When Ni3Si in Fm-3m is calculated with HSE06, the N(E) within ~0.2 eV of EF is 0.438 states/eV per atom and the average band velocity magnitude at EF is 7.061 10⁵ m/s.
When B-type Y2O3 (ε_biax = +4.5% in the (010) plane, all other strains zero) is calculated with vdW-DF, the calculated Eg is 3.97 eV. In experiments on unstrained Y2O3 (Ia-3), the band gap is 5.6 eV (approximate).
We ran PET-OMat-S (machine-learned potential) on Na2CsP in R-3m and found that its compression modulus is 13 GPa.
We ran MACE-MPA-0 (machine-learned potential) on InMn7N2 in P4/mmm and found that its E_f is -0.21 eV atom⁻¹.
We ran r²SCAN on Au8Ni in I4/mmm and found that its calculated Eg is 0.00 eV.
When Hg4CdSeTe4 in Imm2 ((001) plane strained biaxially by -2%) is calculated with r²SCAN, the largest Cd–ligand distance in the first coordination shell is 2.844 Å and the lattice strain perpendicular to the (001) planes is 2.766 %.
We ran PBEsol on AlCdF5 in Immm and found that its average volume per atom is 13.2 Å^3/atom.
When BiMn2F9 in P-3m1 is calculated with HSE06, the magnetization M is 0.67 μB/atom.